Simulation summary

Calculations on Sr2Rh2Ga3 (space group C2/m, no. 12) with r²SCAN yield a resistivity times mean free path along worst axis of 32.4 ×10⁻¹⁶ Ω m².
Calculations on CaH4P2O8 (space group P-1) with r2SCAN shifted to the HSE06 gap yield an onset of direct absorption at 1 per μm of 7.96 eV, a computed onset above band gap of 0.93 eV, an onset of direct absorption at 10 per μm of 8.85 eV, a direct absorption at 589 nm of 0.00 per μm and an efficiency of an ideal solar cell 0.5 μm thick by direct absorption of 0.0 %.